Simulation summary

r2SCAN+rVV10 run on C26H28CoN2O10 [P-1] finished: mean atomic spin moment of cobalt including its induced spin density = 3 μ_B